DFT results

| Crystal | Space group | Case | Functional | Remark | Result |
|---|---|---|---|---|---|
| rutile TiO<sub>2</sub> supercell (8 formula units) with 1 Sn substituting for Ti | - | coherent (110) epitaxy on SnO<sub>2</sub>, film symmetry Cm, indexed on the ideal rutile cell with a ≤ b | r2SCAN+rVV10 | not checked against measurements | cell parameter a 4.606 Å; unit-cell dimension b 4.606 Å; lattice parameter c 3.201 Å; cell volume per formula unit 33.88 Å3; max. cell-angle deviation from 90° 3.7 degrees |
| dissociative electron attachment to gas-phase MoO<sub>2</sub>Cl<sub>2</sub>(OH<sub>2</sub>) giving MoOCl<sub>2</sub>(OH<sub>2</sub>)⁻ (a weakly bound complex of fragments) + O | - | - | PBE0-D3(BJ)//ωB97X-D3(BJ) | not checked against measurements | 0 K thermochemical limit for the reaction 3.81 eV |
| gaseous SnH(OH)2 | - | name: hydridodihydroxotin | ωB97M-V//ωB97X-D3(BJ) | - | contribution of tin 5p atomic orbitals to the molecular orbital that loses an electron on vertical ionization 37 %; contribution of oxygen 2p atomic orbitals to the molecular orbital that loses an electron on vertical ionization 23 %; contribution of tin 5s atomic orbitals to the molecular orbital that loses an electron on vertical ionization 22 %; contribution of hydrogen 1s atomic orbitals to the molecular orbital that loses an electron on vertical ionization 13 %; proportion of the orbital vacated on vertical ionisation lying outside the occupied shells of the free atoms 5 %; rms radius of the orbital vacated by ionization without geometry relaxation 1.8 Å |
| a-HfO<sub>2</sub>/a-Al<sub>2</sub>O<sub>3</sub> interface with a nearby oxygen vacancy | - | at a depth of 5.2 Å in amorphous HfO<sub>2</sub> from interface 2, 4-fold coordinated by Hf | DFT-HSE06 | one site in one model | total spin magnetic moment (q = -1) 1 μ_B; shortest Hf-Hf distance across the vacancy in charge state -1 3.19 Å; Hirshfeld spin population of the most spin-polarized atom, Hf, charge state -1 0.42 μ_B |
| Si dangling bond with two Si and one O back bonds near the interface of Si(001) with an Al<sub>2</sub>O<sub>3</sub>/SiO<sub>2</sub> stack | - | 0.5 Å from the bottom SiO<sub>2</sub>/Si(001) interface (interface 4), on the Si side | DFT-HSE06 | one site in one model | total spin magnetic moment (q = -1) 0.00 μ_B; d(Si–O), shortest bond of the Si atom, q = -1 1.706 Å; intrinsic atomic orbital charge, Si atom, q = -1 0.22 e |
| fluorinated w-ZnO(10-10) (11.9 F/nm²) | - | ligand transfer F* + NbCl5 → Cl* + NbFCl4, which hands Cl to a top Zn atom (originally bonded to 4 F and 1 O), in-plane supercell area: 1.34 nm2 | r2SCAN+rVV10 | this method missed its lab check on barriers; a higher saddle may lie on the way; a ligand has nearly transferred in the adsorbed state; a lower path may exist; much of the barrier may be the way back from a partly reacted state; the surface is metastable, as it has a lower form | activation energy from the adsorbed state 0.28 eV |
| aqueous cleavage of the Si-O bond of Si(OSi(OH)3)2F-OSi(OH)3 (a cluster model of SiO2) by F⁻ | - | explicit solvation by 3 further H2O, 1 mol dm⁻³ etchant, by an associative mechanism | ωB97M-V/SMD//B3LYP-D4 | this method missed its lab check | gas-phase electronic energy term in the Gibbs free energy barrier ΔG‡ at 25 °C 87.7 kJ mol⁻¹; implicit solvation term in ΔG‡ (25 °C) -20.3 kJ mol⁻¹; contribution of the zero-point energy change to the free energy of activation at 25 °C -0.7 kJ mol⁻¹; finite-temperature enthalpy correction to the Gibbs free energy barrier (without ZPVE) at 25 °C -0.2 kJ mol⁻¹; −TΔS‡ at 25 °C 1.6 kJ mol⁻¹ |
| gas-phase reaction Nb(CH3)3Cl2 → Nb(CH3)3Cl + Cl | - | - | a collision-limit estimate on ωB97M-V//PBE0-D3(BJ) with Lindemann falloff | not checked against measurements | log10 of the upper-bound first-order rate constant (s⁻¹) at 300 °C under 100 Pa of N<sub>2</sub> -14.7 |
| gaseous SeBr | - | name: selenium monobromide | ωB97M-V//ωB97X-D3(BJ) | - | contribution of selenium 4p atomic orbitals to the molecular orbital that loses an electron on vertical ionization 81 %; contribution of bromine 4p atomic orbitals to the molecular orbital that loses an electron on vertical ionization 19 %; rms radius of the orbital vacated by ionization without geometry relaxation 1.6 Å |
| low-density non-crystalline InGaZnO<sub>4</sub> (mass density 5.24 g/cm³) | - | Ga atom (bonded to 4 O at 1.82 to 1.95 Å), pristine structure from quench run 1 | HSE06 on r2SCAN geometries | such values missed their lab check; a learned potential made the glass | gallium-71 quadrupolar coupling C_Q 23.7 MHz |
| dissociative electron attachment to gas-phase GaH<sub>2</sub>(PH<sub>3</sub>) yielding H⁻ and GaH(PH<sub>3</sub>) | - | - | PBE0-D3(BJ)//ωB97X-D3(BJ) | not checked against measurements | 0 K thermochemical limit for the reaction 1.34 eV |
| self-trapped holes (a peroxide at charge +2) in amorphous In-Zn oxide (In:Zn = 2:1) | - | on atoms within a few Å of an O site at the top of the valence band, originally bonded to Zn at 1.90 Å, Zn at 2.06 Å, In at 2.19 Å, In at 2.34 Å, Fermi level at the conduction band minimum, against the perfect film | DFT-HSE06 | a learned potential made the glass; not checked against measurements, and a related check on crystals missed; a single hole may be bound too weakly; one site in one model | defect formation energy E^f[X^q] for q = +1 1.54 eV |
| Hf(NMe2)4 adsorbed on bare β-Si3N4(0001) | - | molecular adsorption, coverage 0.67 nm⁻² | r2SCAN+rVV10 | partly dissociated, with a bond stretched by over 18%; the surface is metastable, as it has a lower form | E<sub>def</sub>,surf 2.98 eV; E(adsorbate in adsorbed geometry) − E(relaxed free adsorbate) 5.48 eV; interaction energy between the deformed adsorbate and the deformed surface -17.08 eV; nonlocal correlation contribution to the adsorption energy (dispersion) -1.18 eV |
| amorphous In<sub>2</sub>O<sub>3</sub> | - | In atom (bonded to 6 O; 3.73 Å from the defect) at an O vacancy holding two H (charge 0; as two H on metals; the missing O was bonded to 4 In; nearest metals In at 2.0 Å, In at 2.2 Å, In at 2.3 Å, In at 2.6 Å and In at 3.7 Å) | HSE06 on r2SCAN geometries | such values missed their lab check, which had only other elements; a learned potential made the glass | QCC C_Q for In-115 -117 MHz |
| bare rutile TiO2(110) | - | ligand transfer O* + CCl4 → O-CCl3* + Cl*, which hands Cl to a top Ti atom (originally bonded to 5 O), 1.15 nm² cell | RPBE//r2SCAN+rVV10 | not checked against measurements; sensitive to the slab's thickness; the saddle may be that of another motion | activation energy from the adsorbed state 1.06 eV; relative energy of the transition state, with the separated reactants as zero 1.51 eV; overall barrier (largest rise from any state to a later one) 1.51 eV |
| gaseous Sn(OtBu)4 | - | - | PBE0-D3(BJ) | - | Sn-O bond length (central atom to ligand) 1.950 Å; q(Sn) of the central atom, IAO 1.77 e; Bader charge of the central Sn atom 2.46 e |
| O vacancy near the interface of a-HfO<sub>2</sub> on ML WSe<sub>2</sub> | - | at a depth of 2.0 Å in amorphous HfO<sub>2</sub> from interface 2, 3-fold coordinated by Hf | HSE06+D3(BJ) | one site in one model; the defect moves or rebonds away from this site; a lower structure may be missing; this method missed its lab check; includes rebonding | ΔQ = (Σ m<sub>i</sub> ΔR_i²)^½ between charge states +2 and 0 7.7 amu^½ Å |
| amorphous indium gallium zinc oxide with an atomic ratio of In:Ga:Zn = 5:1:6 | - | In atom (neighbours O at 2.09, 2.09, 2.10, 2.14 and 2.34 Å; nearest metal Zn at 2.90 Å; 2.5 Å from the defect) at an O vacancy (charge +1; the missing O was bonded to 2 In and 2 Zn; nearest metals In at 2.0 Å, Zn at 2.0 Å, In at 2.5 Å, Zn at 2.7 Å and Zn at 3.1 Å) | LAK on r2SCAN geometries | a learned potential made the glass; it may ionize in a larger cell; this form is never the stable one in HSE06 | s-orbital spin population in the atom's PAW sphere 0.014 electrons; p contribution to the atom's net spin in its projector augmented-wave (PAW) sphere 0.006 electrons; local d spin magnetization in the PAW sphere 0.005 electrons |
| CuAl<sub>2</sub> | I4/mcm | one Ar atom captured by the Cu monovacancy, Ar coordination: 11 Al + 3 Cu, one Al relocated (Al site → Cu site) | DFT-r2SCAN | - | lowest of the three local vibrational mode energies of Ar (host atoms fixed) 22 meV; Ar vibrational energy ħω (middle of three modes, frozen host lattice) 22 meV; ħω_max of the three Ar modes (fixed host) 27 meV |
| loss of the CH<sub>3</sub>N(CH<sub>3</sub>)CH<sub>2</sub>C(CH<sub>3</sub>)O ligand from Ni(CH<sub>3</sub>N(CH<sub>3</sub>)CH<sub>2</sub>C(CH<sub>3</sub>)O)* to the Ni(111) surface, leaving Ni* | - | - | rev-vdW-DF2 | this method puts whole depositions too far uphill | ΔE of reaction with adsorbates at infinite separation 0.37 eV |
| amorphous SiO2 with 4.1 OH per nm² | - | reaction O-H* + HfCp(NMe2)3 → O-Hf(C5H5)(NMe2)2* + HNMe2 (HfCp(NMe2)3 = (cyclopentadienyl)tris(dimethylamido)hafnium) at a full inhibitor layer of HCOOH (bound by HCOOH + OH* → CHO2* + H2O; 4.1 per nm²), less one molecule per cell,, 1.45 nm² cell | rev-vdW-DF2//r2SCAN+rVV10 | not checked against measurements; from a constrained structure, not a true saddle; one patch of a glass that a learned potential made; other bonds change too; the slab has a lower form | transition-state level, with the zero of energy at the separated reactants -1.31 eV; ΔE<sub>TS</sub>, inhibited minus uninhibited surface, each at its best site 0.15 eV |
| amorphous indium gallium zinc oxide with an atomic ratio of In:Ga:Zn = 1:3:2 | - | O atom (bonded to 1 In, 2 Ga and 1 Zn at 1.87 to 2.46 Å), pristine structure from quench run 7 | HSE06 on r2SCAN geometries | such values missed their lab check; a learned potential made the glass | ¹⁷O C_Q -2.37 MHz |
| surface reaction RhCl(CO)<sub>2</sub>(ads) + H(ads) → Rh(CO)<sub>2</sub>(ads) + HCl(ads) on the Si-terminated (011) surface of MnP-type RhSi (lattice parameters b < a < c) | - | - | r2SCAN+rVV10//rev-vdW-DF2 | the same calculation in rev-vdW-DF2 missed its lab check | energy barrier measured from the isolated adsorbed reactants 1.59 eV |
| amorphous Si<sub>2</sub>N<sub>2</sub>O surface (NH<sub>2</sub>: 1.7 nm⁻², OH: 3.4 nm⁻², NH: 3.4 nm⁻²) with adsorbed HfF<sub>4</sub> | - | molecular adsorption, coverage 0.85 nm⁻² | rev-vdW-DF2//r2SCAN+rVV10 | not checked against measurements; one small patch, and a learned potential made the glass; the surface is metastable, as it has a lower form | energy of adsorption, negative when adsorption is favorable -1.60 eV |